Simulation summary

Cu5Ge (space group #12) was studied in DFT-r2SCAN, where its electronic DOS in a window of about ±0.2 eV centered on the Fermi energy equals 0.284 states/eV per atom.
Hf7NbIn4 (space group #8) was studied in HSEsol, where its electronic DOS in a window of about ±0.4 eV centered on the Fermi energy equals 0.543 states/eV per atom.
Within DFT-PBEsol, Rh_{Ni} in awaruite (Ni3Fe) (substitution level 1/24) is found to have an electronic DOS in a window of about ±0.4 eV centered on the Fermi energy of 0.886 states/eV per atom, a spin polarization near the Fermi level of -51.34 % and a maximum atom-resolved spin moment of 2.867 μB.
Within TASK, a (110) thin film of Cs2Ga2As2O (film thickness ~8 Å, plane indexed on the ordered lattice, Tl replacing the outermost Cs atoms) is found to have an ionization potential of 4.55 eV.
Within mBEEF, V_{Si}[0] in SnGe2Si3N8 (space group #160) (supercell size: 28 atoms, reference: pure elements) (remark: doubtful: it includes the strain energy of another functional's geometry) is found to have an E_f of 9.88 eV.
Within DFT-PBEsol, Ru2IrCo(11-20) surface (space group #187) (thickness t = 4.0 Å) is found to have a magnetization M of 0.49 Bohr magnetons per atom.
Within DFT-r2SCAN, Hf_{Ti} (site 2 of 4) in Ti9NbZn2 (space group #123) (substitution level 1/18) is found to have a substitution energy E_sub of 0.22 eV.
YNi2Ge (space group #194) was studied in SOGGA (remark: doubtful: it includes the strain energy of another functional's geometry), where its formation energy from the elements equals -0.64 eV/atom.